- an isolated pair of neutral K and Pb atoms, lowest electronic state found, relative to the separate atoms: scalar-relativistic MP2 (remark: not checked against measurements; less sure, as one determinant describes the pair poorly) E<sub>int</sub> at R = 0.5 Å 2177.0 eV